1. AuLi$_{5}$O$_{4}$ (space group C2/m, No. 12): DFT-LDA atomic volume 9.7 Å³/atom
2. CaIn$_{6}$MgSc$_{4}$ (space group C2/m, No. 12): r2SCAN+D3(BJ)-ATM formation enthalpy -0.44 eV per atom
3. AgHfNi (space group I4mm, No. 107): DFT (PBEsol) directionally averaged resistivity–mean free path product 14.87 10⁻¹⁶ Ω m², bulk resistivity × MFP, basal plane 13.69 10⁻¹⁶ Ω m², ρ × λ parallel to the c axis 17.99 10⁻¹⁶ Ω m², ν$_{H}$ 0.330, longitudinal wave speed c$_{L}$ in a polycrystal 4.365 km/s, shear sound speed (polycrystalline) 2.201 km/s
4. BeS$_{2}$Zn (space group P$\bar{4}$m2, No. 115): PBE0 calculated lowest direct band-gap energy E$_{dir}$ 4.930 eV